Computed values

The DFT code (rVV10) gives SiO2 zeolite TON with 12 bridging CH2 groups a refractive index of 1.625, a static permittivity of 3.96 and a density of 1.69 g/cm³.